DFT results

Q: What does WC give for substitutional Lu on the Sr site in SrCu2O3 (Pmmn) (substituted fraction x = 1/8)?
A: The density of states within about 0.4 eV of the Fermi energy is 0.323 states/eV per atom.

Task: estimate the DFT-LDA result for the (101) facet of HfWO4 (P4/mmm) (t_film = 8.6 Å).
Answer: vacuum work function 4.17 eV

Task: estimate the DFT (PBEsol) result for the (100) facet of CoCuGe2 (Pmn2_1) (t_film = 5.2 Å).
Answer: density of states within about 0.2 eV of the Fermi energy 0.521 states/eV per atom

Q: What does WC give for the (110) facet of 3C-SiC (F-43m) (hydrogen-terminated film, 9.2 Å thick)?
A: The EA is 3.13 eV.

Q: What does DFT-LDA give for MnIn2TiO6 (P-6m2)?
A: The maximum local spin moment is 3.141 μ_B.

Q: What does DFT (PBE) give for PbCdSeTe (R3m)?
A: The softest optical mode frequency at q = 0 (negative if unstable) is 42.64 cm⁻¹.

Q: What does DFT (PBEsol) give for TaNbN (P4/nmm)?
A: The volume per atom is 12.8 Å³ per atom.

Task: estimate the vdW-DF-cx result for a 2D sheet of ordered Zr0.5Ti0.5Se2 (P2/m) (thickness 1 layer) (remark: doubtful).
Answer: density of states within about 0.2 eV of the Fermi energy 0.150 states/eV per atom

Q: What does AM05 give for the (110) facet of C11b WSi2 (t_film = 4.5 Å)?
A: The density of states within about 0.2 eV of the Fermi energy is 0.678 states/eV per atom.

Q: What does r2SCAN meta-GGA give for the (110) facet of zinc-blende AlAs (F-43m) (t_film = 16.1 Å)?
A: The EA is 4.24 eV.
When AlAs (F-43m) is measured, the electron affinity is 3.5 eV (300 K).

Task: estimate the PET-MAD-S 1.6 (machine-learned potential) result for La4N3F3 (P2/m).
Answer: volume per atom 17.5 Å³ per atom

Q: What does DFT (PBE) give for the (11-20) facet of HfSiC2 (R3m) (t_film = 4.9 Å) (remark: doubtful: it includes the strain energy of another functional's geometry)?
A: The surface formation energy is 1.78 J m⁻².

Task: estimate the r2SCAN meta-GGA result for Cd3WN4 (Pmn2_1).
Answer: me* 0.74 m0

Task: estimate the DFT-LDA result for the (11-20) facet of In2NP (P3m1) (t_film = 7.8 Å) (remark: doubtful: it includes the strain energy of another functional's geometry).
Answer: surface formation energy 0.56 J m⁻²

Q: What does DFT (PBEsol) give for substitutional Ga on the Si site (site 1 of 5) in ordered Ge0.1Si0.9 (Cm) (substituted fraction x = 1/27)?
A: The a-axis length is 6.668 Å, the b lattice parameter is 19.34 Å, the unit cell dimension c is 3.856 Å, the doped-site bond distance d_avg, averaged over the 4 nearest neighbours is 2.385 Å and the relative change in volume per atom is 0.383 %.

Q: What does DFT-LDA give for substitutional Sb on the S site (next to 1 Be and 3 Zn) in Mg2BeZn2S5 (R3m) (substituted fraction x = 1/20) (remark: doubtful: the moment doesn't fit the electron count, so bands are partly filled on this k-mesh)?
A: The total magnetization of the cell is 0.554 μ_B and the maximum local spin moment is 0.245 μ_B.

Task: estimate the DFT (PBE) result for S substituting for P (site 2 of 5) in a sheet of Ge5SiAsP5 (20% S) (remark: doubtful).
Answer: vacuum work function 4.65 eV

Q: What does rev-vdW-DF2 give for a sheet of Mo2SeTe3 (Pmn21) (1 layer)?
A: The cleavage energy is 0.37 J m⁻².

Q: What does DFT (PBE) give for the (001) surface of PdSi (P4/nmm) (10.1 Å film)?
A: The vacuum work function is 3.93 eV.

Q: What does HSE06@PBE give for SnCN2H5IBr2 (Pm)?
A: The theoretical E_gap is 1.54 eV.

Q: What does revPBE give for the (11-20) surface of InGaNAs (P3m1) (3.8 Å film)?
A: The theoretical lowest direct band-gap energy E_dir is 1.810 eV.

Task: estimate the DFT (PBEsol) result for Be2MnCo (Fm-3m).
Answer: a-axis length 5.248 Å, density 6.062 g/cc, nearest-neighbor distance averaged over all atoms 2.272 Å and separation of the closest pair of atoms 2.272 Å

Q: What does PET-MAD-S 1.6 (machine-learned potential) give for TaNbGeSe (P1)?
A: The heat of formation is -0.50 eV per atom.

Task: estimate the DFT (PBE) result for Ti5NiBPbSi (Pm) (remark: doubtful: it includes the strain energy of another functional's geometry).
Answer: heat of formation -0.36 eV per atom